DFT results

r2SCAN+rVV10 gives Co substituting for Fe in LiFeAl2O6 (C2/m) (1 in 5) (remark: not the ground state; doubtful: the cell isn't fully relaxed) a substitution energy of 1.74 eV.
hybrid DFT (HSE06) predicts that Ni_Rh (site 1 of 2) in Rh₂CoAl₄ (P4/mmm) (on 1 of 8 sublattice sites) has a substitution energy of -0.14 eV.
DFT (PBEsol) gives Cs_Ba in BaRhIrSn₂ (I4̄m2) (on 1 of 5 sublattice sites) a substitution energy of 2.02 eV.
DFT (r2SCAN) gives Sn substituting for V in Ta6VRu (I4/mmm) (1 in 4) a substitution energy of 1.02 eV.
DFT (PBEsol) predicts that Pt_Ni (next to 4 Co and 4 Ni) in Y₂Co₅Ni₅ (Pmmm) (on 1 of 10 sublattice sites) has a substitution energy of -0.82 eV.
hybrid DFT (HSE06) predicts that Ag_Pt in Ca₃PtZn₃ (P1̄) (on 1 of 4 sublattice sites) (remark: doubtful: it includes the strain energy of another functional's geometry) has a substitution energy of 1.82 eV.
r2SCAN+SOC gives Ga_Sb in Pd₅Cu₂Sb (Fmmm) (on 1 of 4 sublattice sites) (remark: doubtful: it includes the strain energy of another functional's geometry) a substitution energy of -0.27 eV.
SevenNet-0 (machine-learned potential) gives C substituting for N (site 2 of 3) in Al4N3P (Pm) (1 in 12) a substitution energy of 2.19 eV.